DFT results

According to GGA-PBEsol, a (110) slab of BaIr8P4 [I4/m, No. 87] (d_slab = 7.3 Å) has a DOS within ~0.2 eV of EF of 0.426 states/eV per atom. At the r²SCAN level, Au substituting for Pt in SrCaPtAl [R3m] (7.69% Au) shows a DOS within ~0.4 eV of EF of 0.750 states/eV per atom.